Computed values

ErNiAs [F-43m]
functional: PET-OMat-S (machine-learned potential)
energy of formation: -0.95 eV per atom

WV2CrN4 [Cmmm]
functional: HSE06
remark: doubtful: it includes the strain energy of another functional's geometry
energy of formation: -0.85 eV per atom

In3AlN2Sb2 [Cm]
functional: PET-MAD-S 1.6 (machine-learned potential)
energy of formation: -0.06 eV per atom

MgZn3Hf4N8 [C2]
functional: r2SCAN
energy of formation: -1.26 eV per atom

AlTaNi2 [P4/mmm]
functional: HSE06
energy of formation: -0.42 eV per atom

InAs7O12 [P1]
functional: HSE06+D3(BJ)
remark: doubtful: it includes the strain energy of another functional's geometry
energy of formation: -1.15 eV per atom

Ga2S2Te [R-3m]
functional: r2SCAN+D4
remark: doubtful: it includes the strain energy of another functional's geometry
energy of formation: -0.49 eV per atom

InGaB2Sb4 [P1]
functional: PBEsol
energy of formation: 0.34 eV per atom

C24Cl16N2 [P21/c]
functional: rVV10
energy of formation: -0.07 eV per atom

tetragonal MnRh2Sb
functional: PBEsol
energy of formation: -0.33 eV per atom

Rb2LiNF6 [Fm-3m]
functional: PBEsol
energy of formation: -1.62 eV per atom

VSnGe [P3112]
functional: r2SCAN
remark: doubtful: it includes the strain energy of another functional's geometry
energy of formation: 0.07 eV per atom